AsTaO4 (Cmc21) was studied in HSE06 hybrid DFT, where its calculated band gap E_g equals 4.1 eV.

NbMo2CN2 (Amm2) was studied in optB86b-vdW, where its calculated band gap E_g equals 0.0 eV.

AuInSn (P6_3mc) was studied in HSE06 hybrid DFT, where its calculated band gap E_g equals 0.0 eV.

Within PBEsol0, HgCN2 (R-3m) is found to have a calculated band gap E_g of 2.5 eV.

BeHg4Se5 (I-4) ((001) in-plane biaxial strain of -1%) was studied in PBE0, where its calculated band gap E_g equals 1.2 eV.

Within HISS, CoZnSi (P2_1/m) is found to have a calculated band gap E_g of 0.0 eV.

Mo3ZrSe8 (P-3m1) (cell parameters taken from Hf3ZrSe8) was studied in DFT-LDA, where its calculated band gap E_g equals 0.0 eV.

Ga5N4As (R3m) was studied in HSE06 hybrid DFT, where its calculated band gap E_g equals 0.0 eV.